DFT results

RbCsY₂Se₄ [No. 187]
functional: PBEsol
elastic Debye temperature: 231.5 K

Ta₂MoSi₆ [No. 21]
functional: r²SCAN
elastic Debye temperature: 596.6 K

ScZrRuCo [No. 99]
functional: optPBE-vdW
elastic Debye temperature: 388.1 K

Sc₄In₃N₇ [No. 166]
functional: PBEsol
elastic Debye temperature: 658.8 K

ScY₂AlN₄ [No. 10]
functional: PBEsol
elastic Debye temperature: 680.9 K

CuGa₃P₂Se₂ [No. 115]
functional: PBEsol
elastic Debye temperature: 342.5 K

InAl₃P₂Bi₂ [No. 35]
functional: PBEsol
elastic Debye temperature: 252.2 K

Ag5PdSn2 [I4/mmm]
functional: PET-OMAD-S (machine-learned potential)
elastic Debye temperature: 184.9 K

FrScS₂ [No. 194]
functional: SG4
elastic Debye temperature: 266.6 K

Ta₂Pd [No. 140]
functional: PET-MAD-S 1.6 (machine-learned potential)
elastic Debye temperature: 221.1 K

magnesium phosphide [No. 164]
functional: r²SCAN
elastic Debye temperature: 449.3 K

KLu₂F₇ [No. 65]
functional: SevenNet-0 (machine-learned potential)
elastic Debye temperature: 271.0 K

CsRbGeBr₂Cl₂ [No. 107]
functional: LDA
elastic Debye temperature: 134.7 K

Cd₃Zn₂S₃Se₂ [No. 160]
functional: PBEsol
elastic Debye temperature: 237.3 K

BaPt₃O₆ [No. 65]
functional: r²SCAN
elastic Debye temperature: 323.3 K

NbCd2 [P6/mmm]
functional: HSE06
elastic Debye temperature: 312.7 K

TlAl₃P₄ [No. 156]
functional: PBEsol
elastic Debye temperature: 373.5 K

strontium thiogallate [No. 97]
functional: PBEsol
elastic Debye temperature: 297.1 K

LuZr3N4 [Cmmm]
functional: PBEsol
elastic Debye temperature: 628.7 K

BaIn₄Bi₂ [No. 12]
functional: r²SCAN
elastic Debye temperature: 133.2 K

K₂Na₂ZrS₃Se [No. 8]
functional: PBEsol
elastic Debye temperature: 153.7 K

Na₄BaAs₂ [No. 166]
functional: SG4
elastic Debye temperature: 250.7 K

MgCd₄Te₅ [No. 119]
functional: PBEsol
elastic Debye temperature: 162.8 K

Li₂SrI₄ [No. 12]
functional: LC-ωPBE
elastic Debye temperature: 113.6 K